formula  symmetry  system  theory  remark  result
TiNb4S4  R-3m  (01-15) surface  RPBE  -  RPBE adsorption energy of H -0.57 eV
Ni6SnSb  P-6m2  (10-10) face, slab: large  RPBE  -  RPBE adsorption energy of H -0.44 eV; RPBE adsorption energy of Cl -0.59 eV; ΔE_H* − ΔE_Cl* (RPBE) 0.15 eV
LaPrSn6  Fm-3m  (111) surface, slab: large  RPBE  -  RPBE adsorption energy of H 0.49 eV; CO adsorption energy (RPBE) -0.46 eV; ΔE(*H) − ΔE(*CO) (GGA-RPBE) 0.95 eV
TiNi5Pb2  I4/mmm  (001) surface  RPBE  -  RPBE adsorption energy of H -0.27 eV
RhPd2Au3Be4  Amm2  (001) face  RPBE  -  RPBE adsorption energy of H -0.14 eV
Nb3Sn2B4  Immm  (001) face, slab: large  RPBE  -  RPBE adsorption energy of H 0.24 eV
CoPd5Te4  C2  (100) face  RPBE  relaxed again to a volume 9% larger than its try's  RPBE adsorption energy of H 0.11 eV
RhIrGa2  P4/mmm  slab: large  RPBE  -  RPBE adsorption energy of H -0.46 eV; RPBE adsorption energy of S -1.08 eV; ΔE_H* − ΔE_S* (RPBE) 0.63 eV